Computed values

orthorhombic TiMn2NbO8 [Cmmm] by PBEsol (remark: not the ground state; doubtful: differences from other cells or methods may come from unequal k-meshes, smearings or other settings) => largest spin moment on one atom 2.386 μB
rhombohedral ordered In0.5Ga1.5O3 [R3], -2.4% biaxial strain in the (0001) plane by PBE0@PBE => calculated band gap 4.80 eV; vs expt.: In0.5Ga1.5O3 (alloy): band gap = 4.55 eV (film)